First-principles data

- TiIr2Cu in P4/mmm, No. 123: r²SCAN states at Fermi level with spin-orbit coupling 0.84 per eV per atom, cohesive energy with spin-orbit coupling 5.89 eV/atom
- V6GaAs in Pm-3, No. 200: r²SCAN unscreened plasma energy of free electrons 3.40 eV, lowest plasmon 20.63 eV, sunlight absorbed by an opaque piece 38 %, daylight through a 10 nm film 15 %, mean interband ε2 from 800 to 2500 nm 45